{"formula": "gaseous Ru(CO)3", "xc": "PW6B95-D3(BJ)//ωB97X-D3(BJ)", "singlet–triplet gap (ET − ES) [kJ mol⁻¹]": 34.9}